Computed values

| Compound | Symmetry | Method | Calculated band gap [eV] |
|---|---|---|---|
| Ga4Yb | I4/mmm | r²SCAN | 0.00 |